1. Al2 B1 Lu1 Os2 in P4/mmm, No. 123: DFT-r2SCAN near-Fermi-level density of states (DOS, window half-width ≈ 0.2 eV) 0.330 states/eV per atom, arithmetic mean of the Voigt and Reuss shear moduli 99.39 GPa, E_VRH 250.7 GPa, elastic stiffness coefficient c11 427.0 GPa, elastic stiffness coefficient c12 96.06 GPa, elastic stiffness coefficient c13 68.01 GPa
2. ordered MgS₀.₂₅Se₀.₇₅ in R3m, No. 160: GW (G0W0 from HSE06) calculated minimum direct energy gap 4.571 eV